Calculated properties

Task: estimate the GGA-PBEsol result for O8S3Te in C2 (remark: doubtful).
Answer: CBM effective mass 5.18 m₀